First-principles data

r²SCAN+rVV10 run on C14H16O2 (P21) finished: m*_h (∥ [10−1]) = 3.5 mₑ, hole eff. mass (b direction) = 7.7 mₑ, hole mass along an axis tilted 26° from [101] = 30 mₑ
r²SCAN+U run on CsUBr6 (R-3m) finished: hole eff. mass (ab plane) = 1.2 mₑ, hole effective mass along [001] = 3.0 mₑ
r²SCAN+rVV10 run on Y2S3 (C2/m) finished: m_h* (⊥ ab plane) = 0.53 mₑ, m_h* along a = 1.8 mₑ, hole eff. mass (b direction) = 2.1 mₑ
r²SCAN+U run on SrCoF5 (C2/c) finished: hole eff. mass (b direction) = 2.2 mₑ